First-principles data

Task: estimate the DFT (r2SCAN) result for orthorhombic Sc₄Se₂S (Cmmm).
Answer: elastic constant C44 31.3 GPa, elastic constant C55 73.4 GPa and elastic constant C66 31.0 GPa

Q: What does DFT (r2SCAN) give for Ca2Ga3Ge (Pmm2)?
A: The elastic constant C44 is 28.9 GPa, the elastic constant C55 is 59.6 GPa and the elastic constant C66 is 29.6 GPa.

Task: estimate the DFT (r2SCAN) result for hexagonal Sc₂NbB₆ (P6/mmm).
Answer: elastic constant C11 586 GPa, elastic constant C12 48.0 GPa, elastic constant C13 96.2 GPa, elastic constant C33 431 GPa and elastic constant C44 242 GPa

Task: estimate the DFT (r2SCAN) result for tetragonal Ca₂IrAuC (P4/mmm).
Answer: elastic constant C11 136 GPa, elastic constant C12 25.7 GPa, elastic constant C13 27.8 GPa, elastic constant C33 445 GPa, elastic constant C44 22.0 GPa and elastic constant C66 29.0 GPa